Simulation summary

| formula | functional | remark | result |
|---|---|---|---|
| VNi2Ga contact to diamond(110) | r²SCAN | - | specific interface energy γi 3.41 J m-2 |
| a-Ta2O5/Ge7Sn heterojunction | dielectric-dependent PBE0 | a learned potential made the glass; this method failed its lab check | calculated gate dielectric bandgap 5.679 eV |
| hexagonal MoTe2(0001)/OsP2(010) interface | r2SCAN+rVV10 | - | work of separation (WoS) 0.53 J m-2; shortest nearest-neighbor distance across the interface 3.05 angstrom; interface dipole potential step ΔV -0.65 eV |
| β-AlGaO3/β-(AlxIn1−x)2O3 (x = 0.75) heterostructure, coherently strained to (001)-oriented β-Ga2O3 | a dielectric-dependent hybrid + spin-orbit coupling | this method failed a lab check: barrier for holes | barrier height for holes going from the first layer to the second layer 0.143 eV |
| monoclinic ZrO2(110)/Ti(10-10) interface, which rearranged | r2SCAN+rVV10 | this method missed its lab check | bulk static εr of the film material along the surface normal 21.6; clamped-ion bulk permittivity of the film material in the film thickness direction 5.01 |
| I4/mmm ZrAl3(001) on P-3m1 CaZn2As2(10-11) | r2SCAN+rVV10 | - | shortest nearest-neighbor distance across the interface 2.44 angstrom; interface dipole potential step ΔV 0.80 eV |
| BaF2(111)/NiSi2(111) interface | r2SCAN+rVV10 | this method missed its lab check | optical dielectric constant of the film along the surface normal 2.30 |
| largely disordered BaMo on amorphous ZrO2 with 2 O/nm² between them | r²SCAN | a learned potential made the glass | work function of the metal surface exposed by separating the interface 2.553 eV; work of adhesion Wad for rigid separation 3.126 J m-2 |
| RuO2 on 4H-SiC(0001) | r²SCAN | - | specific interface energy γi -3.60 J m-2 |
| a-ZrO2–crystalline Ti3Mo interface, with 7 O/nm² at the interface | r2SCAN with HSE06 band edges | a learned potential made the glass; doubtful | ΦBp 4.213 eV |
| a-Al2O3–WZn interface | r²SCAN | a learned potential made the glass; this method failed a lab check: effective work function on HfO₂ | effective work function of the metal on the dielectric 4.038 eV |
| F-43m CuI(110) on F-43m InAs(110), fit 2 | HSE | this method missed its lab check | barrier height for holes going from the film to the substrate 0.09 eV; barrier height for electrons going from the substrate to the film 2.35 eV |
| CuAlTe2(103) with a CuInSe2(103) overlayer, lattice match 2 | r2SCAN+rVV10 | not checked against measurements | barrier height for holes going from the film to the substrate -0.17 eV; barrier height for electrons going from the substrate to the film -1.72 eV |
| AgTa0.5Nb0.5O3/KNbO3 on SrTiO3(001) | a dielectric-dependent hybrid + spin-orbit coupling | this method failed a lab check: barrier for electrons | barrier height for electrons going from the first layer to the second layer -0.390 eV |
| a-AlTaO4/InP heterojunction | r2SCAN with hybrid band edges | a learned potential made the glass; this method failed its lab check | conduction band discontinuity (insulator relative to the semiconductor) 2.459 eV; valence band discontinuity (barrier for holes) 2.573 eV |
| InP(100) with a ZnSnP2(100) overlayer, lattice match 2 | r2SCAN+rVV10 with HSE06 band edges | not checked against measurements | barrier height for holes going from the film to the substrate 0.18 eV; barrier height for electrons going from the substrate to the film 0.52 eV |
| Fm-3m PtIn2(111) on P4/nmm WO3(001) | r2SCAN+rVV10 with HSE06 band edges | this method failed a lab check: a barrier's change between two metals on one substrate | ΦBn -0.41 eV; ΦBp 2.08 eV |
| hexagonal YSi2(10-10)/monoclinic HfO2(111) interface | r2SCAN+rVV10 | - | shortest nearest-neighbor distance across the interface 1.74 angstrom; interface dipole potential step ΔV 0.71 eV |
| Fm-3m MgO(100) on I4/mmm K2HgO2(001) | r2SCAN+rVV10 | - | work of separation (WoS) 0.27 J m-2; shortest nearest-neighbor distance across the interface 2.61 angstrom; interface dipole potential step ΔV 1.41 eV |
| HgCdTe2(001) [zincblende (100)] with a ZrIr3(100) overlayer | r2SCAN+rVV10 with HSE06 band edges | this method failed a lab check: a barrier's change between two metals on one substrate | ΦBn -0.26 eV; ΦBp 0.69 eV |
| Nb2O5(111) with a TeO2(110) overlayer | r2SCAN+rVV10 with HSE06 band edges | - | barrier height for holes going from the film to the substrate 0.23 eV; barrier height for electrons going from the substrate to the film 0.25 eV |
| Fd-3m CoCr2O4(100) on P63mc InN(11-20) | r2SCAN+rVV10 | - | work of separation (WoS) 2.47 J m-2; shortest nearest-neighbor distance across the interface 1.91 angstrom; interface dipole potential step ΔV 1.16 eV |
| Nb2GaC(10-10)/SrBi2O4(100) interface | r2SCAN+rVV10 | - | shortest nearest-neighbor distance across the interface 1.86 angstrom; interface dipole potential step ΔV 2.07 eV |
| Pd(111)/Y2Ti2O7(110) interface | r2SCAN+rVV10 | this method failed a lab check: work of separation | work of separation (WoS) 0.96 J m-2 |